DFT results

- AlI* + H* -> Al* + HI* on NiAl(110) (Al/Ni termination): harmonic transition-state theory on rev-vdW-DF2 (remark: this method missed its lab check on barriers; only an estimate, as no saddle converged) log10 of the forward rate constant in site⁻¹ s⁻¹ at 200 °C and unit coverages -9.2, log10 of the forward rate constant in site⁻¹ s⁻¹ at 300 °C and unit coverages -5.2, log10 of the forward rate constant in site⁻¹ s⁻¹ at 400 °C and unit coverages -2.3, base-10 logarithm of the per-site reverse rate constant in s⁻¹ at 300 °C and unit coverages 10.9